Computed values

diamond cubic Si, interstitial Hf atom, charge +1, spin 3/2, about Td symmetry, nucleus: Si with 4 Si at 2.34 to 2.46 Å and 1 Hf at 2.80 Å, 2.8 Å from the atom with the most spin, mean of 6 alike | PBEsol on HSE06 geometries | net spin on the atom (in its Voronoi cell) 0.124 electrons